First-principles data

A (100)-oriented surface of BaYb2NiO5 (Immm, no. 71) (d_slab = 5.5 Å) was studied in DFT-PBEsol (remark: doubtful: the cells may be in different spin or electronic states, so their differences needn't come from the stated change; 4f moments left out), where its largest single-site spin moment (m_max) equals 1.545 μB.